According to harmonic transition-state theory on rev-vdW-DF2, the reaction Ru(cyclo[CCHCHCHCH])* → Ru* + cyclo[CCHCHCHCH]* on Ru/Si-terminated CsCl-type RuSi(110) (remark: this method missed its lab check on barriers; no saddle, and the path may rise further) has a log₁₀ of the forward rate constant kf (s⁻¹) at 200 °C of -4.7, a log₁₀ of the forward rate constant kf (s⁻¹) at 300 °C of -1.5, a log₁₀ of the forward rate constant kf (s⁻¹) at 400 °C of 0.7 and a log10 kb (s⁻¹ per site, unit coverages) at 300 °C of 9.0. According to harmonic transition-state theory on RPBE//rev-vdW-DF2, *CHCCCH → *CHCCC + *H over Mo(110) has a log₁₀ of the forward rate constant kf (s⁻¹) at 200 °C of 4.5, a log₁₀ of the forward rate constant kf (s⁻¹) at 300 °C of 6.0, a log₁₀ of the forward rate constant kf (s⁻¹) at 400 °C of 7.1, a log10 kb (s⁻¹ per site, unit coverages) at 300 °C of 4.0 and a log10 of the fraction of gas-phase collisions with the surface that lead to reaction at 300 °C of 0.0. At the harmonic transition-state theory on RPBE//rev-vdW-DF2 level, the reaction cyclo[C(C(C)(CH2))CCC(CH3)(O)CHCH]* + O* → cyclo[C(C(C)(CH))CCC(CH3)(O)CHCH]* + OH* on Ru(10-11) shows a base-10 logarithm of the per-site forward rate constant in s⁻¹ at 200 °C and unit coverages of -5.5, a base-10 logarithm of the per-site forward rate constant in s⁻¹ at 300 °C and unit coverages of -2.2, a base-10 logarithm of the per-site forward rate constant in s⁻¹ at 400 °C and unit coverages of 0.1 and a log10 kb (s⁻¹ per site, unit coverages) at 300 °C of 4.1. According to harmonic transition-state theory on rev-vdW-DF2, splitting of chemisorbed SiH2I into adsorbed SiH2 and an iodine adatom on Si-terminated NbSi2(10-12) (remark: this method missed its lab check on barriers; a bond is so stretched that an adsorbate may be little more than its pieces; the saddle has no imaginary mode on a rigid slab) has a log₁₀ of the forward rate constant kf (s⁻¹) at 200 °C of 12.2, a log₁₀ of the forward rate constant kf (s⁻¹) at 300 °C of 12.2 and a log₁₀ of the forward rate constant kf (s⁻¹) at 400 °C of 12.2. According to harmonic transition-state theory on RPBE//rev-vdW-DF2, the reaction Al(CH3)3* → Al(CH3)2* + CH3* on Al/Ni-terminated NiAl(110) precovered with 4.3 CO per nm² (slab area 0.94 × 10⁻¹⁴ cm² per cell) (remark: may be too fast, as any rise to the separated fragments isn't counted; the reactant is unbound in this method, so this means little) has a log₁₀ of the forward rate constant kf (s⁻¹) at 200 °C of 10.9, a log₁₀ of the forward rate constant kf (s⁻¹) at 300 °C of 11.2 and a log₁₀ of the forward rate constant kf (s⁻¹) at 400 °C of 11.5. At the harmonic transition-state theory on r2SCAN+rVV10//rev-vdW-DF2 level, the elementary step Rh(CF3C(O)CC(CF3)O)(ads) → Rh(ads) + CF3C(O)CC(CF3)O(ads) on the Rh(211) surface (remark: the same calculation in rev-vdW-DF2 missed its lab check on barriers; an earlier saddle may be higher; the slab's lower magnetic state isn't used) shows a log₁₀ of the forward rate constant kf (s⁻¹) at 200 °C of 7.5, a log₁₀ of the forward rate constant kf (s⁻¹) at 300 °C of 8.4, a log₁₀ of the forward rate constant kf (s⁻¹) at 400 °C of 9.1 and a log10 kb (s⁻¹ per site, unit coverages) at 300 °C of 9.7. According to harmonic transition-state theory on optB88-vdW//rev-vdW-DF2, splitting of chemisorbed PF2 into adsorbed PF and a fluorine adatom on Al-terminated RuAl(100) (remark: the same calculation in rev-vdW-DF2 missed its lab check on barriers; further bonds break past the saddle) has a log₁₀ of the forward rate constant kf (s⁻¹) at 200 °C of 10.8, a log₁₀ of the forward rate constant kf (s⁻¹) at 300 °C of 11.1, a log₁₀ of the forward rate constant kf (s⁻¹) at 400 °C of 11.3 and a log10 kb (s⁻¹ per site, unit coverages) at 300 °C of -3.8. At the harmonic transition-state theory on optB88-vdW//rev-vdW-DF2 level, the reaction NH3* → NH2* + H* on Si-terminated C54-TiSi2(111) (remark: the same calculation in rev-vdW-DF2 missed its lab check on barriers) shows a log₁₀ of the forward rate constant kf (s⁻¹) at 200 °C of 4.0, a log₁₀ of the forward rate constant kf (s⁻¹) at 300 °C of 5.5, a log₁₀ of the forward rate constant kf (s⁻¹) at 400 °C of 6.5, a log10 kb (s⁻¹ per site, unit coverages) at 300 °C of 1.9 and a log10 of the fraction of gas-phase collisions with the surface that lead to reaction at 300 °C of -5.2. According to harmonic transition-state theory on r2SCAN+rVV10//rev-vdW-DF2, the reaction CH2CCCHCHC* + O* → CHCCCHCHC* + OH* on Ir(211) (remark: the same calculation in rev-vdW-DF2 missed its lab check on barriers) has a base-10 logarithm of the per-site forward rate constant in s⁻¹ at 200 °C and unit coverages of -7.8, a base-10 logarithm of the per-site forward rate constant in s⁻¹ at 300 °C and unit coverages of -4.0, a base-10 logarithm of the per-site forward rate constant in s⁻¹ at 400 °C and unit coverages of -1.4 and a log10 kb (s⁻¹ per site, unit coverages) at 300 °C of -5.3. At the harmonic transition-state theory on optB88-vdW//rev-vdW-DF2 level, the reaction SiI3N(CH3)2* → SiI2N(CH3)2* + I* on Si-terminated tetragonal MoSi2(112) (remark: the same calculation in rev-vdW-DF2 missed its lab check on barriers) shows a log₁₀ of the forward rate constant kf (s⁻¹) at 200 °C of 11.0, a log₁₀ of the forward rate constant kf (s⁻¹) at 300 °C of 11.3, a log₁₀ of the forward rate constant kf (s⁻¹) at 400 °C of 11.5, a log10 kb (s⁻¹ per site, unit coverages) at 300 °C of -2.5 and a log10 of the fraction of gas-phase collisions with the surface that lead to reaction at 300 °C of 0.0. According to harmonic transition-state theory on RPBE//rev-vdW-DF2, *CH3CHCH2 → *CH3CHCH + *H over W(110) has a log₁₀ of the forward rate constant kf (s⁻¹) at 200 °C of 11.0, a log₁₀ of the forward rate constant kf (s⁻¹) at 300 °C of 11.4, a log₁₀ of the forward rate constant kf (s⁻¹) at 400 °C of 11.7, a log10 kb (s⁻¹ per site, unit coverages) at 300 °C of 4.7 and a log10 of the fraction of gas-phase collisions with the surface that lead to reaction at 300 °C of 0.0. According to harmonic transition-state theory on RPBE//rev-vdW-DF2, *CH3CH2OH → *CH3CHOH + *H over Cu(111) (remark: the reactant is unbound in this method, so this means little) has a log₁₀ of the forward rate constant kf (s⁻¹) at 200 °C of -0.8, a log₁₀ of the forward rate constant kf (s⁻¹) at 300 °C of 1.5 and a log₁₀ of the forward rate constant kf (s⁻¹) at 400 °C of 3.2. According to harmonic transition-state theory on rev-vdW-DF2, the dissociation of adsorbed SiClF into adsorbed SiF and Cl on the Co/Si-terminated CoSi(100) surface (remark: this method missed its lab check on barriers; the saddle has no imaginary mode on a rigid slab) has a log₁₀ of the forward rate constant kf (s⁻¹) at 200 °C of 9.1, a log₁₀ of the forward rate constant kf (s⁻¹) at 300 °C of 9.7, a log₁₀ of the forward rate constant kf (s⁻¹) at 400 °C of 10.2 and a log10 kb (s⁻¹ per site, unit coverages) at 300 °C of 11.0. According to harmonic transition-state theory on optB88-vdW//rev-vdW-DF2, the reaction SiClI* → SiI* + Cl* on Si-terminated tetragonal WSi2(112) (remark: the same calculation in rev-vdW-DF2 missed its lab check on barriers) has a log₁₀ of the forward rate constant kf (s⁻¹) at 200 °C of 9.1, a log₁₀ of the forward rate constant kf (s⁻¹) at 300 °C of 9.7, a log₁₀ of the forward rate constant kf (s⁻¹) at 400 °C of 10.1 and a log10 kb (s⁻¹ per site, unit coverages) at 300 °C of 7.0. At the harmonic transition-state theory on r2SCAN+rVV10//rev-vdW-DF2 level, MoO(NH2)* dissociation to MoO* + NH2* on β-Mo2N(001) (Mo/N termination) (remark: the same calculation in rev-vdW-DF2 missed its lab check on barriers) shows a log₁₀ of the forward rate constant kf (s⁻¹) at 200 °C of -1.9, a log₁₀ of the forward rate constant kf (s⁻¹) at 300 °C of 0.7, a log₁₀ of the forward rate constant kf (s⁻¹) at 400 °C of 2.5 and a log10 kb (s⁻¹ per site, unit coverages) at 300 °C of 11.8. According to harmonic transition-state theory on optB88-vdW//rev-vdW-DF2, the reaction Al(CH3)2Cl* + TiF4* → Al(CH3)2ClF* + TiF3* on Al-terminated Al3Ti(110) (remark: the same calculation in rev-vdW-DF2 missed its lab check on barriers; an adsorbate has partly split; only an estimate, as no saddle converged) has a base-10 logarithm of the per-site forward rate constant in s⁻¹ at 200 °C and unit coverages of 1.0, a base-10 logarithm of the per-site forward rate constant in s⁻¹ at 300 °C and unit coverages of 2.9 and a base-10 logarithm of the per-site forward rate constant in s⁻¹ at 400 °C and unit coverages of 4.2. According to harmonic transition-state theory on optB88-vdW//rev-vdW-DF2, splitting of chemisorbed SiH2F into adsorbed SiH2 and a fluorine adatom on Si-terminated NiSi2(111) (remark: the same calculation in rev-vdW-DF2 missed its lab check on barriers) has a log₁₀ of the forward rate constant kf (s⁻¹) at 200 °C of 3.0, a log₁₀ of the forward rate constant kf (s⁻¹) at 300 °C of 4.6, a log₁₀ of the forward rate constant kf (s⁻¹) at 400 °C of 5.7 and a log10 kb (s⁻¹ per site, unit coverages) at 300 °C of 4.5. According to harmonic transition-state theory on RPBE//rev-vdW-DF2, dissociation of adsorbed SiCl3I into adsorbed SiCl3 and an adsorbed I atom on Ni-terminated δ-Ni2Si(100) (axes b < a < c) has a log₁₀ of the forward rate constant kf (s⁻¹) at 200 °C of 7.5, a log₁₀ of the forward rate constant kf (s⁻¹) at 300 °C of 8.5, a log₁₀ of the forward rate constant kf (s⁻¹) at 400 °C of 9.2, a log10 kb (s⁻¹ per site, unit coverages) at 300 °C of -4.8 and a log10 of the fraction of gas-phase collisions with the surface that lead to reaction at 300 °C of -7.2. According to harmonic transition-state theory on RPBE//rev-vdW-DF2, the dissociation of adsorbed CHOH into adsorbed COH and H on the Co/Si-terminated CoSi2(110) surface has a log₁₀ of the forward rate constant kf (s⁻¹) at 200 °C of 2.9, a log₁₀ of the forward rate constant kf (s⁻¹) at 300 °C of 4.7, a log₁₀ of the forward rate constant kf (s⁻¹) at 400 °C of 5.9 and a log10 kb (s⁻¹ per site, unit coverages) at 300 °C of 7.5. At the harmonic transition-state theory on r2SCAN+rVV10//rev-vdW-DF2 level, the reaction Sc(Me-amd)3* → Sc(Me-amd)2* + Me-amd* on Al/Sc-terminated Al3Sc(111) (Me-amd: N,N'-dimethylacetamidinate) (remark: the same calculation in rev-vdW-DF2 missed its lab check on barriers) shows a log₁₀ of the forward rate constant kf (s⁻¹) at 200 °C of 9.9, a log₁₀ of the forward rate constant kf (s⁻¹) at 300 °C of 10.3, a log₁₀ of the forward rate constant kf (s⁻¹) at 400 °C of 10.6, a log10 kb (s⁻¹ per site, unit coverages) at 300 °C of 6.3 and a log10 of the fraction of gas-phase collisions with the surface that lead to reaction at 300 °C of 0.0. At the harmonic transition-state theory on RPBE//rev-vdW-DF2 level, the surface reaction NH3* + F* ⟶ NH2* + HF* on the Al/Ir-terminated IrAl(110) slab (remark: a lower minimum lies just before the saddle) shows a base-10 logarithm of the per-site forward rate constant in s⁻¹ at 200 °C and unit coverages of -0.5, a base-10 logarithm of the per-site forward rate constant in s⁻¹ at 300 °C and unit coverages of 1.6 and a base-10 logarithm of the per-site forward rate constant in s⁻¹ at 400 °C and unit coverages of 3.1. According to harmonic transition-state theory on rev-vdW-DF2, the reaction Ti(NH2)CpCl2* → TiCp(NH)Cl2* + H* on N/Ti-terminated TiN(100) (remark: this method missed its lab check on barriers; further bonds break past the saddle) has a log₁₀ of the forward rate constant kf (s⁻¹) at 200 °C of 1.9, a log₁₀ of the forward rate constant kf (s⁻¹) at 300 °C of 3.9, a log₁₀ of the forward rate constant kf (s⁻¹) at 400 °C of 5.2 and a log10 kb (s⁻¹ per site, unit coverages) at 300 °C of 9.5.